Computed values

compound  symmetry  case  theory  quadrupole coupling eQVzz/h of ¹⁷O [MHz]  net spin on the atom (in its Voronoi cell) [electrons]
monoclinic HfO2  P21/c  Lu on Hf's site next to Ti on Hf's site, charge 0, spin 1/2, about C1 symmetry, nucleus: O with 1 Ti at 2.08 Å and 2 Hf at 2.23 to 2.27 Å, with the most spin  r²SCAN on HSE06 geometries  -11.3  0.701